formula, space group, system, method, remark, result
hexagonal ZnO, No. 186, "wurtzite, equibiaxial tensile strain in the (0001) plane, out-of-plane stress relaxed", DFT-r2SCAN, -, "lowest phonon frequency at 5.5% biaxial strain (small-supercell wavevectors, translational modes excluded, negative if imaginary) 2.48 THz"
wurtzite AlN, No. 186, "complex formed by a beryllium substitutional on aluminum and a germanium substitutional on aluminum, charge -1, spin 1/2, about Cs symmetry, nucleus: Al with 4 N at 1.89 to 1.91 Å, 2.94 Å from the atom with the most spin, mean of 2 alike, the higher in isotropic coupling's size of 2 such", DD-PBE0 on HSE06 geometries, this charge is never the stable one; the isotropic part lacks core polarization, isotropic component of the aluminum-27 hyperfine interaction -9.67 MHz; b(²⁷Al) = (A∥ − A_iso)/2 1.86 MHz
ZrN, Fm-3m, interstitial Ga, PBEsol on r²SCAN geometries, not checked against measurements; it pushes an atom of N off its site, solution energy of Ga relative to bulk Ga 8.26 eV
"PH3 on hydroxyl-covered monoclinic ZrO2 (-111) with μ1-OH, bridging OH and H2O densities of 2.3, 2.3 and 2.3 nm⁻², respectively", -, 0.75 intact molecules per nm², r²SCAN+rVV10, not checked against measurements, adsorption energy E_ads (negative = exothermic) -0.65 eV
"InSb:Mg (F-43m, N_Mg = 4.5×10²⁰ cm⁻³, 3.12% of In sites)", -, "periodically repeated neutral impurity, at the pure host's r2SCAN+rVV10 lattice constants, SOC not included", LAK on r²SCAN geometries, not checked against measurements, energy difference between the valence band edge and the Fermi level (Ev − EF) 0.192 eV; EC − EF 0.591 eV
near-interface O vacancy complexed with 2 H atoms at o-Hf0.5Zr0.5O2(100)/a-SiO2, -, "1.8 Å beyond interface 1, inside orthorhombic Hf0.5Zr0.5O2", DFT-HSE06, one site in one model, "total spin magnetisation in charge state +1 1 μB; largest atomic Hirshfeld spin population, on H, charge state +1 0.25 μB"
AbbA-BccB-CaaC-AccA-stacked 4-layer GaSe, -, "bottom-up stacking notation, uppercase anions", rev-vdW-DF2 with spin-orbit coupling, not checked against measurements, theoretical E_gap 1.0 eV
first TS in the Si-O bond-breaking reaction of HF2⁻(aq) with the SiO2 model cluster Si(OH)2F-OSiH3, -, "no further explicit waters, etchant at 1 mol/L, associative path; at this point: Si-F forms", B3LYP-D4/C-PCM, -, Si(central)–O(leaving) bond length 1.627 Å; magnitude of the imaginary vibrational frequency 146 cm-1; Si···F distance for the bond being formed 2.299 Å; angle of the bond being formed to the leaving-group bond 82 deg